SnPt2S3Se3 [P3m1], -2.4% (0001) biaxial strain; rVV10; theoretical lowest direct band-gap energy E_dir 0.860 eV
TiRu3Al5 [Imm2]; SevenNet-l3i5 (machine-learned potential) (remark: without LO-TO splitting); maximum zone-center phonon frequency (no LO-TO splitting) 348 1/cm
SnPt2S2Se4 [P3m1], uniaxial strain ε = +1.2% along [1-100]; rev-vdW-DF2; cell volume per atom 21.6 Å³ per atom
ZrCdMg2 [P4/mmm]; BEEF-vdW; C13 49.48 GPa; C33 80.15 GPa; C44 51.50 GPa; Hill-averaged Poisson ratio 0.305